Simulation summary

Within r2SCAN, Ni₃Sb (I4/mmm) (no spin) is found to have a bulk modulus K of 187 GPa.